Task: estimate the HSE06-D3(BJ)//r2SCAN+rVV10 result for the ligand transfer O* + POCl3 → O-POCl2* + Cl*, which hands Cl to a top Zn atom (originally bonded to 3 O) on bare wurtzite ZnO(10-10) (1.34 nm² cell) (remark: not checked against measurements).
Answer: E_ads of the reactant prior to reaction (more negative = stronger binding) -1.15 eV and ΔE_rxn (separated reactants → product) -3.67 eV

Task: estimate the ωB97M-V//r2SCAN+rVV10 result for the ligand transfer F* + CF3COOH → CF3COO* + HF, which hands CF3COO to a top La atom (originally bonded to 9 F) on LaF3(0001) (periodic surface cell, 1.33 nm² in area) (remark: r2SCAN+rVV10 missed its lab check on barriers; a lower path may exist; the barrier may be largely the molecule's release from another site; the saddle covers only part of the step; the saddle may be that of another motion).
Answer: activation energy Ea, referenced to the adsorbed state 0.52 eV, transition-state energy relative to the separated reactants -0.57 eV, reverse activation energy from the adsorbed products 0.41 eV and maximum energy climb along the path through desorption, from any state to a later one 0.76 eV

Q: What does DD-r2SCAN + one-dimensional multiphonon theory with HSE06 coupling give for Se on Si's site next to interstitial Cl in diamond cubic Si (space group Fd-3m) (net spin 0 μB at charge +1 and 1 μB at charge 0) (remark: it has rearranged away from the named sites; from an extrapolated curve; other routes probably dominate; such values missed their lab check badly, and real capture can be far faster)?
A: The direct NMP electron capture cross section, 300 K, charge state +1 is 1.7e-14 cm².

Task: estimate the r2SCAN result for a Zn atom (bonded to 5 O; 3.65 Å from the defect) at an O vacancy (charge +2; the missing O was bonded to 1 In and 2 Ga; nearest metals Ga at 2.4 Å, In at 2.5 Å, Ga at 2.5 Å, Zn at 2.9 Å and Zn at 3.3 Å) in amorphous In-Ga-Zn-O (In:Ga:Zn = 1:3:2) (remark: such values missed their lab check; a learned potential made the glass).
Answer: QCC C_Q for Zn-67 14.2 MHz and EFG tensor asymmetry 0.88